First-principles data

formula	symmetry	theory	remark	result
CoFeBi2O8	Cmmm, no. 65	DFT-PBEsol	doubtful: the run may have ended in a false, metastable or unconverged electronic or spin state	net magnetic moment μ 0.35 μB per atom
RhCd3Cu4	I4/mmm	MACE-MPA-0 (machine-learned potential)	-	K0 106 GPa